Within PET-MAD-S 1.6 (machine-learned potential), Sc$_{2}$Ni$_{4}$AlSi$_{3}$ (#115) (+2.25% shear strain between [110] and [001]) is found to have an elastic strain energy of 1.424 meV per atom and a tangential stress of 1.524 GPa.

Within r²SCAN, KNaBeGeCl$_{6}$ (#146) (+2% biaxial strain in the (0001) plane, other dimensions held) is found to have an elastic strain energy of 1.798 meV per atom and a mean biaxial stress (tension positive) of 0.642 GPa.